Computed values

C$_{13}$H$_{13}$NO$_{4}$ (#2); r²SCAN+rVV10; electron mass (at 3° from a) 4.0 m_e; electron mass (at 12° from [01−1]) 21 m_e
Sc$_{2}$Cu$_{2}$In (#127); r²SCAN; absorption of a small sphere in water (400 to 700 nm) 20 μm²/μm³; absorption of a small sphere in water (700 to 1350 nm) 5.3 μm²/μm³
Nb$_{2}$Ru$_{3}$Pd$_{3}$ (#47); r²SCAN; volume 14.8 Å³/atom
YSc$_{3}$Ag$_{4}$ (#123); r²SCAN; states at the Fermi level 0.68 per eV per atom